First-principles data

Zr5Al3 (I4/mcm), (1 0 1)-oriented surface, slab thickness = 12.0 Å by r2SCAN+SOC => average DOS within approximately ±0.2 eV of the Fermi level 1.155 states/eV per atom
V2MoGe6 (C222), (0 0 1)-oriented surface, slab thickness = 6.6 Å by r2SCAN => average DOS within approximately ±0.2 eV of the Fermi level 0.786 states/eV per atom, near-E_F spin polarization 23.82 %, maximum spin magnetic moment on a single atom 1.823 Bohr magnetons
Ba3In2Ge4 (C2/m), (1 1 0)-oriented surface, slab thickness = 8.4 Å by PBEsol => average DOS within approximately ±0.2 eV of the Fermi level 0.496 states/eV per atom
Nb2WMo (P4/mmm) by PBEsol => average DOS within approximately ±0.2 eV of the Fermi level 0.574 states/eV per atom, mean Fermi speed 7.626 10⁵ m/s, VRH shear modulus G 86.44 GPa, VRH Young's modulus 231.6 GPa, single-crystal elastic constant C11 407.1 GPa, single-crystal elastic constant C12 159.1 GPa
La2Rh (R-3m), (11-20)-oriented surface, slab thickness = 10.6 Å by optPBE-vdW => average DOS within approximately ±0.2 eV of the Fermi level 1.018 states/eV per atom
Pt3Ni, slab model of the (100) surface, thickness ≈ 8 Å, Co substituted for the outermost Ni by r2SCAN => average DOS within approximately ±0.2 eV of the Fermi level 1.032 states/eV per atom, near-E_F spin polarization -35.96 %, maximum spin magnetic moment on a single atom 2.275 Bohr magnetons
WMo2Al8 (C2/m), (1 0 0)-oriented surface, slab thickness = 13.5 Å by BLYP => average DOS within approximately ±0.2 eV of the Fermi level 0.455 states/eV per atom
NaHg (Cmcm), (001) surface, 10.3 Å film by PBEsol => average DOS within approximately ±0.2 eV of the Fermi level 0.356 states/eV per atom
TiTe2 (P63mc), sheet, 2 layers by vdW-DF-cx => average DOS within approximately ±0.2 eV of the Fermi level 0.487 states/eV per atom
Y6CSe3S2 (C2/m), (010) surface, 17.4 Å film by optB86b-vdW => average DOS within approximately ±0.2 eV of the Fermi level 0.534 states/eV per atom
Ti2V2CN3 (R-3m) by PBEsol => average DOS within approximately ±0.2 eV of the Fermi level 0.528 states/eV per atom, VRH shear modulus G 194.7 GPa, VRH Young's modulus 483.5 GPa, single-crystal elastic constant C11 559.0 GPa, single-crystal elastic constant C12 175.2 GPa, single-crystal elastic constant C13 201.6 GPa
Ir3Si, slab model of the (101) surface, thickness ≈ 11 Å, Ru substituted for the outermost Ir by r2SCAN => average DOS within approximately ±0.2 eV of the Fermi level 0.733 states/eV per atom
MnIr3 (Pm-3m), (1 1 1)-oriented surface, slab thickness = 8.7 Å by LDA => average DOS within approximately ±0.2 eV of the Fermi level 1.218 states/eV per atom, near-E_F spin polarization 11.73 %, maximum spin magnetic moment on a single atom 3.113 Bohr magnetons
La2RhSn4 (Amm2), (010) surface, 11.5 Å film by HISS (remark: doubtful: the cell's symmetry or starting geometry may have kept it from a lower structure) => average DOS within approximately ±0.2 eV of the Fermi level 0.532 states/eV per atom
Ni3CuSn3 (Cm) by LDA => average DOS within approximately ±0.2 eV of the Fermi level 0.519 states/eV per atom
Rh3Co4 (R3m), (11-20)-oriented surface, slab thickness = 5.2 Å by r2SCAN => average DOS within approximately ±0.2 eV of the Fermi level 0.843 states/eV per atom, near-E_F spin polarization -56.18 %, maximum spin magnetic moment on a single atom 2.229 Bohr magnetons
PdAg2GaF6 (P-1), (110) surface, 9.7 Å film by PBEsol (remark: doubtful: the cells may differ in a second way, such as a distortion that only some of them made, so their differences needn't come from the stated change) => average DOS within approximately ±0.2 eV of the Fermi level 0.333 states/eV per atom
Mn (P63/mmc), (0001) surface, 5.9 Å film by PBEsol => average DOS within approximately ±0.2 eV of the Fermi level 1.835 states/eV per atom
MgY2Rh3 (P-3m1), (10-10)-oriented surface, slab thickness = 8.1 Å by r2SCAN+SOC => average DOS within approximately ±0.2 eV of the Fermi level 0.431 states/eV per atom
MnAu5Cu6 (Immm), (0 0 1)-oriented surface, slab thickness = 11.8 Å by HSE06 => average DOS within approximately ±0.2 eV of the Fermi level 0.270 states/eV per atom, near-E_F spin polarization -0.55 %, maximum spin magnetic moment on a single atom 4.405 Bohr magnetons
Sc5SbSe5, (100) film, about 12 Å thick (on the ordered crystal's own axes), with Al for the outermost Sc by PBEsol => average DOS within approximately ±0.2 eV of the Fermi level 0.260 states/eV per atom
Hf2In4Ga (P4/mbm), (1 0 0)-oriented surface, slab thickness = 15.0 Å by LDA => average DOS within approximately ±0.2 eV of the Fermi level 0.700 states/eV per atom
MgIrP (Pnma), (1 0 0)-oriented surface, slab thickness = 12.7 Å by MGGAC (remark: doubtful) => average DOS within approximately ±0.2 eV of the Fermi level 0.375 states/eV per atom
TiSnSe2Te2 (P2/m) by LDA => average DOS within approximately ±0.2 eV of the Fermi level 0.429 states/eV per atom
MnRh2Ga (Fm-3m), (110) surface, 4.2 Å film by LDA (remark: doubtful) => average DOS within approximately ±0.2 eV of the Fermi level 1.036 states/eV per atom
ZrPd2Cu (Pmmn) by PBEsol => average DOS within approximately ±0.2 eV of the Fermi level 0.407 states/eV per atom
MgAgCu2, slab model of the (100) surface, t_film ≈ 10 Å, surface ∥ parent {110}_tet, Au replacing the outermost Ag by PBEsol => average DOS within approximately ±0.2 eV of the Fermi level 0.388 states/eV per atom
La5AgIn4 (P4/mmm), (1 1 0)-oriented surface, slab thickness = 10.4 Å by PBEsol => average DOS within approximately ±0.2 eV of the Fermi level 1.004 states/eV per atom
B1 YS, (0 0 1)-oriented surface, slab thickness = 10.9 Å by LDA => average DOS within approximately ±0.2 eV of the Fermi level 0.500 states/eV per atom
L12 Ni3Ge, (3 1 1)-oriented surface, slab thickness = 6.4 Å by PBEsol => average DOS within approximately ±0.2 eV of the Fermi level 1.127 states/eV per atom
HfAuAg (P4/nmm) by HSE06 => average DOS within approximately ±0.2 eV of the Fermi level 0.417 states/eV per atom
HfZrRuRh (F-43m), (1 1 0)-oriented surface, slab thickness = 6.9 Å by r2SCAN (remark: doubtful) => average DOS within approximately ±0.2 eV of the Fermi level 0.555 states/eV per atom